First-principles data

Within r2SCAN+rVV10, the reaction MgCp2 → Mg(C5H5)* + C5H5* (dissociative adsorption) on bare m-HfO2(-111) (calculated in a cell of 1.31 square nanometers) is found to have a post-reaction bond distance R(Mg-O) of the newly formed bond of 1.96 angstrom and a post-reaction bond distance R(C-Hf) of the newly formed bond of 2.71 angstrom.